Calculated properties

| Compound | Space group | Case | Theory | Remark | Surface energy per unit area [J/m²] |
|---|---|---|---|---|---|
| barium lanthanum tin antimonide (BaLa₃SnSb) | P4/nmm, #129 | (0 0 1) facet | PBE | - | 0.25 |
| Th2Ni2In | P4/mbm | (110) surface, no spin | r2SCAN+rVV10 | - | 1.69 |
| spinel CdY₂S₄(1 1 1) surface | Fd3̄m, #227 | - | r2SCAN+rVV10 | - | 0.88 |
| YbBaSbH(0 0 1) surface | P4/nmm, #129 | - | r2SCAN+rVV10 | - | 0.35 |
| Rb-Pd compound RbPd₂ | Fd3̄m, #227 | (1 1 1) facet | r2SCAN+rVV10 | - | 0.74 |
| Nb₃Sb₄Te₃(1 1 0) surface | Im3̄m, #229 | - | r²SCAN | - | 0.81 |
| perovskite-type Rh₃LuB(1 0 0) surface | - | - | PBE | - | 2.06 |
| ZrW2 | Fd-3m | (100) surface | r²SCAN | - | 3.34 |
| magnesium copper antimonide (Mg₅Cu₃Sb₅) | Imm2, #44 | (0 1 1) facet | r²SCAN | - | 0.76 |
| lead cadmium iodide (PbCdI₃) | P3̄1m, #162 | (21̄1̄1) facet | r2SCAN+rVV10 | perhaps lowered by a distortion | 0.17 |
| barium platinum phosphide (BaPtP) | P6̄m2, #187 | (101̄1) facet | r²SCAN | - | 0.65 |
| GaBe₄AsTe₄(0 1 0) surface | Imm2, #44 | another cut | r2SCAN+rVV10 | - | 0.61 |
| Zr-W-Tc compound Zr₂WTc | Fm3̄m, #225 | (3 1 1) facet | r2SCAN+rVV10 | - | 2.22 |
| Th₂N₃H(0001) surface | P3m1, #156 | - | r2SCAN+rVV10 | may be polar | 1.72 |
| radium barium titanium oxide (Ra₂BaTiO₅) | P4mm, #99 | (1 1 0) facet | r²SCAN | - | 0.66 |
| TiW4As4 | I4/m | (130) surface | r²SCAN | - | 1.56 |
| NOF | R-3m | (0001) surface | r2SCAN+D4 | perhaps lowered by a distortion | 0.06 |
| Pd3TlH | Pm-3m | (100) surface | r2SCAN+rVV10 | - | 1.58 |
| NaCl-type LaP(1 0 0) surface | - | - | PBE | - | 0.59 |
| SnZnIrLaSi(1 1 2) surface | P4/nmm, #129 | - | r²SCAN | - | 1.11 |
| CsCl-type AuSc(1 1 1) surface | - | - | r²SCAN | - | 1.33 |
| titanium rhenium osmium nitride (TiRe₄OsN₂) | P6̄m2, #187 | (101̄3) facet | r²SCAN | - | 3.35 |
| Ag11Sb | P-3m1 | (10-10) surface | r²SCAN | - | 0.85 |
| CaPtZn | Pnma | (100) surface | r²SCAN | - | 1.04 |